Calculated properties

According to DFT-r2SCAN, MoVSiGe₃ (Cm) has an energy of formation of -0.16 eV/atom. According to DFT-PBEsol, Sn4GeTe5 (R-3m) has an elastic constant C44 of 54.07 GPa, a Poisson's ratio (Hill average) of 0.222, a longitudinal speed of sound in a polycrystal of 3.767 km/s, a transverse speed of sound in a polycrystal of 2.251 km/s and an elastic Debye temperature of 238.8 K. In the lab, Sn0.8Ge0.2Te (alloy, NaCl type, Fm-3m) shows a Debye temperature of 130 K (powder, effective value for Sn atoms, cubic phase, p-type, Mössbauer recoilless fraction). According to WC, PbRu (Pm-3m) (at the lattice parameters of RuSn) (remark: without LO-TO splitting) has a top optical phonon of 177 cm-1. At the DFT-HSE06 level, ordered Cs₀.₅Rb₀.₅Te (Pmc2₁) (ε_biax = +1% in the (001) plane) shows a lowest optical phonon at the zone centre (negative if imaginary) of 26.37 cm⁻¹.